| crystal | symmetry | system | method | remark | result |
|---|---|---|---|---|---|
| triclinic Ca3 Pt1 Zn3 | P-1, No. 2 | platinum-site silver (Ag_Pt), sublattice concentration 1/4 | r²SCAN | - | density of states within about 0.4 eV of the Fermi energy 0.580 states/eV per atom |
| TiAl3 | I4/mmm | Fe substituting for Al (site 2 of 5), 4.17% Fe | r²SCAN | - | density of states within about 0.4 eV of the Fermi energy 0.384 states/eV per atom; spin polarisation of the electronic states near the Fermi level 8.74 %; total spin moment ms of the cell 1.739 μB; largest on-site spin moment 2.681 μB |
| monoclinic Mo1 S3 Se1 W1 | Cm, No. 8 | neutral molybdenum interstitial (Mo_i), 36-atom simulation cell | GFN1-xTB (tight binding) | - | calculated largest energy gap near the Fermi level 0.941 eV; calculated HOMO-LUMO energy gap ΔEHL 0.353 eV |
| tetragonal Ag1 Al1 La1 Y1 | P4mm, No. 99 | (110) facet, 7.6 Å slab | GGA-PBEsol | - | density of states within about 0.2 eV of the Fermi energy 1.014 states/eV per atom |
| Mo2 Nb1 Se4 Te2 | - | molybdenum-site chromium (Cr_Mo) (next to 6 Se) in a sheet, sublattice concentration 1/6 | LDA | doubtful: it includes the strain energy of another functional's geometry | substitution energy E_sub 0.72 eV |
| orthorhombic Al1 As8 Ga4 In3 | Amm2, No. 38 | neutral antisite aluminum on the indium sublattice (Al_In) (site 1 of 3), 32-atom cell, chemical potentials of the pure elements | SCAN+rVV10 | doubtful: it includes the strain energy of another functional's geometry | E_f -0.61 eV |
| tetragonal Ga1 Pt6 Y1 | P4/mmm, No. 123 | neutral missing platinum atom (v_Pt) (next to 2 Ga, 8 Pt and 2 Y), 32-atom simulation cell | HISS | - | density of states within about 0.4 eV of the Fermi energy 0.406 states/eV per atom |
| Ti3VSi8 | C2 | Ga substituting for Si (site 5 of 6), 1 in 24 | r²SCAN | - | a 3.502 Å; unit-cell parameter b 13.32 Å; c-axis lattice parameter 7.131 Å; average bond length at the dopant site (8 nearest neighbors) 2.623 Å; atomic volume change ΔΩ/Ω0 0.352 % |